Task: estimate the r2SCAN meta-GGA result for Ir migration by the interstitial mechanism in VN (P-6m2) (remark: not checked against measurements; a lower path may be missing).
Answer: activation energy for migration in the [001] direction 0.97 eV, Em (3D), upper bound 1.21 eV and dissolution energy of Ir at the rate-limiting saddle point (reference: bulk iridium) 14.50 eV

Task: estimate the RPBE on r2SCAN geometries result for Rh_i migration in tungsten silicide (I4/mmm, no. 139) (remark: not checked against measurements).
Answer: migration barrier within the (001) plane 3.36 eV and Em (3D), upper bound 3.61 eV

Q: What does RPBE on r2SCAN geometries give for Ag migration by the interstitial mechanism in ZrC (Fm-3m) (remark: not checked against measurements)?
A: The barrier to long-range 3D migration is 2.69 eV, the dissolution energy of Ag at the rate-limiting saddle point (reference: bulk silver) is 9.64 eV, the energy of the true interstitial relative to the lowest-energy configuration, in which it occupies a host site is 1.83 eV and the Em for the direct interstitial mechanism, solute never residing on a host site is 0.86 eV.

Q: What does RPBE on r2SCAN geometries give for vacancy-mediated hafnium diffusion in columbium carbide (Fm-3m, no. 225) (occupying the Nb lattice site, associated with a missing Nb atom) (remark: not checked against measurements; the ideal crystal is unstable in this method; activation energies built on it missed their lab check)?
A: The barrier to long-range 3D migration is 5.01 eV and the E_saddle,max (solute hops) − E_min (solute–vacancy pair) is 5.01 eV.

Task: estimate the optB86b-vdW on r2SCAN geometries result for Mo migration by the vacancy mechanism in NbAl3 (I4/mmm) (starting from Mo on Al's site and a vacancy of Al, whose lowest pair has Mo moved to Nb's site) (remark: not checked against measurements; an upper bound; activation energies built on it missed their lab check).
Answer: migration barrier within the (001) plane 1.55 eV, Em (3D), upper bound 1.85 eV and E_saddle,max (solute hops) − E_min (solute–vacancy pair) 1.31 eV

Task: estimate the r2SCAN meta-GGA result for vacancy-mediated gold diffusion in zirconium disilicide (Cmcm, no. 63) (substitutional on the Si site, bound to V_Si, lattice parameters c < a < b) (remark: not checked against measurements; activation energies built on it missed their lab check).
Answer: activation energy for migration in the [100] direction 1.41 eV, upper bound on the migration barrier within the (010) plane 1.43 eV, Em (3D), upper bound 2.37 eV and E_saddle,max (solute hops) − E_min (solute–vacancy pair) 1.36 eV

Q: What does HSE06 hybrid DFT give for Ti_i migration in zinc-blende gallium monophosphide (F-43m, no. 216) (path: the lowest for long-range travel, charge +1) (remark: a doubtful electronic state; not checked against measurements)?
A: The diffusion energy barrier is 1.78 eV, the migration volume ΔVm = ∂Em/∂P is 10.0 Å3, the dE_m/dε for in-plane biaxial strain, (001) plane (ε > 0 in tension, min. over orientations) is -66 meV/%, the maximum ∂Em/∂ε_biax over orientations, (001) plane, tensile strain positive is -56 meV/%, the minimum strain derivative of the migration barrier over orientations, uniaxial stress along [110] (tensile strain positive) is -66 meV/% and the max. dE_m/dε over orientations (uniaxial stress ∥ [110], tensile ε > 0) is 11 meV/%.

Q: What does optB86b-vdW on r2SCAN geometries give for Mo migration by the vacancy mechanism in Nb4N3 (I4/mmm) (on Nb's site, paired with a vacancy of Nb) (remark: not checked against measurements; activation energies built on it missed their lab check)?
A: The migration barrier within the (001) plane is 3.45 eV, the Em (3D), upper bound is 4.49 eV and the E_saddle,max (solute hops) − E_min (solute–vacancy pair) is 3.14 eV.

Task: estimate the r2SCAN meta-GGA result for vacancy-mediated iron diffusion in TiAlN2 (I4_1/amd, no. 141) (ordered compound, not a random alloy, X_N–V_N pair (X = migrating atom)) (remark: not checked against measurements; a lower path may be missing; activation energies built on it missed their lab check).
Answer: barrier to long-range 3D migration 3.54 eV and E_saddle,max (solute hops) − E_min (solute–vacancy pair) 3.54 eV

Q: What does DFT (PBEsol) give for diffusion of the pair of substitutional P and a vacancy on Ni sites along the (110) twin boundary in MnP-type NiSi (remark: not checked against measurements; a path might leave an antisite behind)?
A: The energy barrier to migration along [001] is 1.96 eV and the energy barrier to migration along [1-10] is 1.96 eV.

Q: What does optB86b-vdW on r2SCAN geometries give for Pt migration by the vacancy mechanism in Ru2Al3 (I4/mmm) (starting from Pt on Al's site and a vacancy of Al, whose lowest pair has Pt moved to Ru's site) (remark: not checked against measurements; an upper bound; activation energies built on it missed their lab check)?
A: The migration barrier within the (001) plane is 1.35 eV, the Em (3D), upper bound is 2.76 eV and the E_saddle,max (solute hops) − E_min (solute–vacancy pair) is 0.50 eV.

Task: estimate the r2SCAN meta-GGA result for Li migration by the vacancy mechanism in IrO2 (P42/mnm) (on Ir's site, paired with a vacancy of Ir) (remark: not checked against measurements; a structure wasn't relaxed in its final electronic state; activation energies built on it missed their lab check).
Answer: activation energy for migration in the [001] direction 4.30 eV, upper bound on the migration barrier within the (110) plane 4.79 eV and Em (3D), upper bound 5.23 eV

Task: estimate the RPBE result for diffusion of the pair of substitutional P and a vacancy on Al sites along the (112)[1-10] symmetric tilt grain boundary in θ-CuAl2 (remark: not checked against measurements; a lower path may exist).
Answer: energy barrier to migration along [11-1] 1.05 eV

Task: estimate the PBEsol on r2SCAN geometries result for Os_i migration in nickel disilicide (Fm-3m, no. 225) (remark: not checked against measurements).
Answer: barrier to long-range 3D migration 4.16 eV and dissolution energy of Os at the rate-limiting saddle point (reference: bulk osmium) 4.77 eV

Q: What does optB86b-vdW on r2SCAN geometries give for vacancy-mediated lithium diffusion in molybdenum monocarbide (P-6m2, no. 187) (occupying the Mo lattice site, associated with a missing Mo atom) (remark: not checked against measurements; activation energies built on it missed their lab check)?
A: The migration barrier within the (001) plane is 2.57 eV, the Em (3D), upper bound is 3.36 eV and the E_saddle,max (solute hops) − E_min (solute–vacancy pair) is 0.82 eV.

Q: What does RPBE on r2SCAN geometries give for vacancy-mediated hafnium diffusion in ditantalum carbide (P-3m1, no. 164) (occupying the Ta lattice site, associated with a missing Ta atom) (remark: not checked against measurements; activation energies built on it missed their lab check)?
A: The migration barrier within the (001) plane is 3.35 eV, the Em (3D), upper bound is 5.79 eV and the E_saddle,max (solute hops) − E_min (solute–vacancy pair) is 2.09 eV.

Q: What does r2SCAN meta-GGA give for Si migration by the vacancy mechanism in Au (Fm-3m) (on Au's site, paired with a vacancy of Au) (remark: not checked against measurements; too small to resolve in some methods)?
A: The barrier to long-range 3D migration is 0.03 eV.

Task: estimate the r2SCAN meta-GGA result for diffusion of the interstitial Al in bulk WC-type TaN (remark: not checked against measurements).
Answer: energy barrier for migration 2.73 eV

Task: estimate the RPBE on r2SCAN geometries result for Rh migration by the vacancy mechanism in Ru (P63/mmc) (on Ru's site, paired with a vacancy of Ru) (remark: not checked against measurements).
Answer: migration barrier within the (001) plane 2.15 eV, Em (3D), upper bound 2.17 eV, E_saddle,max (solute hops) − E_min (solute–vacancy pair) 2.03 eV and Eb(solute–vacancy), with Eb > 0 for attraction 0.11 eV

Task: estimate the RPBE result for diffusion of the Cu vacancy along the coincidence interface of Al-terminated θ-CuAl2(001) with Ta-terminated WC-type TaN(0001) (matched at 3:15 surface cells, rotated by 15°, TaN strained by 0.1% and -3.7%) (remark: the same calculation in r2SCAN missed its lab check; an idealized interface).
Answer: energy barrier to migration along [010] 0.95 eV, energy barrier to migration along [-100] 0.95 eV, migration barrier along the easiest direction, referenced to bulk 0.29 eV and migration barrier in the easiest direction minus the bulk's, plus the segregation energy -0.23 eV

Task: estimate the PBEsol on r2SCAN geometries result for Cr_i migration in titanium carbosilicide (P6_3/mmc, no. 194) (remark: not checked against measurements).
Answer: migration barrier within the (001) plane 1.08 eV, Em (3D), upper bound 5.68 eV and dissolution energy of Cr at the rate-limiting saddle point (reference: bulk chromium) 3.10 eV

Task: estimate the r2SCAN meta-GGA result for Sc migration by the vacancy mechanism in NiAl (Pm-3m) (on Al's site, paired with a vacancy of Al) (remark: not checked against measurements; an upper bound; activation energies built on it missed their lab check).
Answer: barrier to long-range 3D migration 2.24 eV and E_saddle,max (solute hops) − E_min (solute–vacancy pair) 1.24 eV

Q: What does HSE06 hybrid DFT give for Cr_i migration in 4H-carborundum (P6_3mc, no. 186) (path: the lowest for long-range travel within one plane, charge +1) (remark: a change of spin could lower the barrier; not checked against measurements)?
A: The diffusion energy barrier is 3.47 eV and the migration volume ΔVm = ∂Em/∂P is 8.4 Å3.

Q: What does HSE06 hybrid DFT give for diffusion of the O vacancy along the (011) twin boundary in monoclinic HfO2 (charge +2) (remark: the same calculation in r2SCAN missed its lab check; no finite-size charge correction; the two grains differ in potential)?
A: The energy barrier to migration along [100] is 1.87 eV, the Ea for in-plane migration perpendicular to [100] is 1.91 eV and the migration barrier along the easiest direction, referenced to bulk is 1.03 eV.